Simulation summary

r²SCAN run on NaPdSnO4 (space group Imma) finished: spacing between the uppermost valence band and the next one of like spin = 0.07 eV
r²SCAN+rVV10 run on Ni2FeTe3 (space group P21/m) finished: iron electric field gradient (Vzz) = -2.98 ×10²¹ V/m², ηQ(Fe) = 0.30